Calculated properties

Crystal & Symmetry & Method & Volume [Å³ per atom] \\
\hline
Al1 Ga1 Hf1 & P-6m2 & PET-OMAD-S (machine-learned potential) & 17.0 \\